When tetragonal HfO2 ((001) biaxial strain, ε = +1%) is calculated with PET-OMat-S (machine-learned potential), the energy relative to the unstrained cell is 3.937 meV/atom and the mean in-plane stress, positive in tension is 5.536 GPa.
We ran PET-OMat-S (machine-learned potential) on Zr3HfN4 (P-6m2) ((0001) biaxial strain, ε_∥ = -2.25%, ε_⊥ = 0) and found that its energy relative to the unstrained cell is 23.40 meV/atom and its mean in-plane stress, positive in tension is -14.48 GPa.
We ran GGA-PBE on a 2D sheet of Bi2S3 (uniaxial strain of +6% parallel to the shortest primitive vector, no Poisson relaxation) and found that its energy relative to the unstrained cell is 21.33 meV/atom and its uniaxial stress, positive in tension is 3.909 N/m.
When Sn4Ge3Si3 (Imm2) (+1.5% [001] uniaxial strain) is calculated with GFN1-xTB (tight binding), the energy relative to the unstrained cell is 0.855 meV/atom and the uniaxial stress, positive in tension is 0.714 GPa.
We ran PET-OMat-S (machine-learned potential) on SnRuBa2O6 (P4/mmm) (-2% [100] uniaxial strain) and found that its energy relative to the unstrained cell is 3.604 meV/atom and its uniaxial stress, positive in tension is -4.179 GPa.
When LiPb2O6I (Fm-3m) (+3% biaxial strain in the (111) plane) is calculated with PET-MAD-S 1.6 (machine-learned potential), the energy relative to the unstrained cell is 10.47 meV/atom and the mean in-plane stress, positive in tension is 3.906 GPa.
We ran r²SCAN+rVV10 on Ge2SSe (Pm) (+1% biaxial strain in the (001) plane) and found that its energy relative to the unstrained cell is 1.385 meV/atom and its mean in-plane stress, positive in tension is 0.945 GPa.
When ZnMg2O3 (P-3m1) ((0001) biaxial strain, ε_∥ = +3%, ε_⊥ = 0) is calculated with PBE+D3(BJ), the energy relative to the unstrained cell is 20.24 meV/atom and the mean in-plane stress, positive in tension is 10.59 GPa.
We ran PET-OMAD-S (machine-learned potential) on SnSi5 (P3m1) (-2.4% biaxial strain in the (0001) plane) and found that its energy relative to the unstrained cell is 12.55 meV/atom and its mean in-plane stress, positive in tension is -3.880 GPa.
When SnGeSi2O8 (Imm2) (+2% biaxial strain in the (010) plane, other dimensions held) is calculated with GGA-PBEsol, the energy relative to the unstrained cell is 15.92 meV/atom and the mean in-plane stress, positive in tension is 13.01 GPa.
When NiCoFe (Imm2) (+1% [100] uniaxial strain) is calculated with MACE-MPA-0 (machine-learned potential), the energy relative to the unstrained cell is 0.612 meV/atom and the uniaxial stress, positive in tension is 1.705 GPa.
We ran PET-OMAD-S (machine-learned potential) on orthorhombic NiGe (Pnma) ((001) biaxial strain, ε = +0.75%) and found that its energy relative to the unstrained cell is 0.989 meV/atom and its mean in-plane stress, positive in tension is 1.590 GPa.
We ran PBE+D3(BJ) on W3NbS5Se3 (Pm) ((001) biaxial strain, ε = +1.5%) and found that its energy relative to the unstrained cell is 6.057 meV/atom and its mean in-plane stress, positive in tension is 3.595 GPa.
We ran Tersoff (force field) on SiO2 (P6322) ((11-20) biaxial strain, ε = +0.75%) and found that its energy relative to the unstrained cell is -1.370 meV/atom and its mean in-plane stress, positive in tension is 1.752 GPa.
We ran rev-vdW-DF2 on h-BN (+2% [1-100] uniaxial strain) and found that its energy relative to the unstrained cell is 8.955 meV/atom and its uniaxial stress, positive in tension is 16.17 GPa.
When PtO2 (P63mc) (-3% [1-100] uniaxial strain) is calculated with PBE+D3(BJ), the energy relative to the unstrained cell is 10.59 meV/atom and the uniaxial stress, positive in tension is -8.983 GPa.
When rutile WO2 ((001) biaxial strain, ε = +0.8%) is calculated with PET-MAD-S 1.6 (machine-learned potential), the energy relative to the unstrained cell is 2.954 meV/atom and the mean in-plane stress, positive in tension is 5.341 GPa.
When a 2D sheet of GeSb2Te4 (strained +3% along both in-plane axes) is calculated with r²SCAN, the energy relative to the unstrained cell is 13.81 meV/atom and the mean in-plane stress, positive in tension is 3.152 N/m.
When MoSiC2 (P63mc) (+2% biaxial strain in the (0001) plane) is calculated with PW91, the energy relative to the unstrained cell is 12.46 meV/atom and the mean in-plane stress, positive in tension is 8.317 GPa.
We ran rigid-ion Morse (force field) on GdScO3 (Pnma) (-0.5% biaxial strain in the (001) plane) and found that its energy relative to the unstrained cell is 0.585 meV/atom and its mean in-plane stress, positive in tension is -1.491 GPa.
We ran GGA-PBEsol on Zr2GeSiO8 (I-4) (-3.6% uniaxial strain along [001], other dimensions held) and found that its energy relative to the unstrained cell is 15.82 meV/atom and its uniaxial stress, positive in tension is -14.05 GPa.
When 24R-SiC (R3m) (-0.75% [0001] uniaxial strain) is calculated with Tersoff (force field), the energy relative to the unstrained cell is 0.874 meV/atom and the uniaxial stress, positive in tension is -3.836 GPa.
We ran PET-OMat-S (machine-learned potential) on CoPdSe2 (R-3m) ((0001) biaxial strain, ε = -2.4%) and found that its energy relative to the unstrained cell is 7.126 meV/atom and its mean in-plane stress, positive in tension is -2.904 GPa.
When wurtzite AlN (P63mc) ((0001) biaxial strain, ε_∥ = +2%, ε_⊥ = 0) is calculated with MEAM (force field), the energy relative to the unstrained cell is 13.03 meV/atom and the mean in-plane stress, positive in tension is 9.509 GPa.
When AlRuLa2O6 (I4/m) ((001) biaxial strain, ε = +1%) is calculated with SevenNet-0 (machine-learned potential), the energy relative to the unstrained cell is 1.604 meV/atom and the mean in-plane stress, positive in tension is 1.999 GPa.
We ran PET-OMAD-S (machine-learned potential) on Al2GaSb3 (P3m1) (ε = +2.4% along [0001], all other strain components zero) and found that its energy relative to the unstrained cell is 4.914 meV/atom and its uniaxial stress, positive in tension is 2.271 GPa.
When GeSiO4 (P21/c) (+1% [010] uniaxial strain) is calculated with PET-OMAD-S (machine-learned potential), the energy relative to the unstrained cell is 0.689 meV/atom and the uniaxial stress, positive in tension is 2.568 GPa.
We ran GFN1-xTB (tight binding) on SnGeSi (C2/m) (+1% biaxial strain in the (001) plane) and found that its energy relative to the unstrained cell is 1.448 meV/atom and its mean in-plane stress, positive in tension is 0.936 GPa.
We ran LDA on GeBiSbTe4 (P2) ((001) biaxial strain, ε = -1.2%) and found that its energy relative to the unstrained cell is 1.514 meV/atom and its mean in-plane stress, positive in tension is -0.644 GPa.
We ran SevenNet-0 (machine-learned potential) on Mo2WTaN2 (P21/m) (-3% [100] uniaxial strain) and found that its energy relative to the unstrained cell is 5.880 meV/atom and its uniaxial stress, positive in tension is -5.263 GPa.
When HgK4CS (R3m) ((0001) biaxial strain, ε = +1%) is calculated with GGA-PBEsol, the energy relative to the unstrained cell is 0.164 meV/atom and the mean in-plane stress, positive in tension is 0.414 GPa.
We ran PBE+D3(BJ) on Bi2Sb2Se3Te3 (R3m) ((0001) biaxial strain, ε = -1%) and found that its energy relative to the unstrained cell is 1.477 meV/atom and its mean in-plane stress, positive in tension is -0.793 GPa.